Calculated properties

1. rearranged amorphous Si₃N₄ with NH₂ and NH, then modified by adding 5.2 HF per nm², recoil ejection of NH3 from the surface, single trajectory, 0.5899 eV kick to the whole NH₃ along the outward normal, not covalently bound, N 2.21 Å below the topmost atom, 1.16 nm² surface cell at 0 K: r2SCAN molecular dynamics (remark: may be off, as the trajectory didn't conserve energy well; a learned potential made the glass) rise of the NH3 (at 181.3 fs) 3.51 Å, rise of the NH3 (at 214.3 fs) 4.01 Å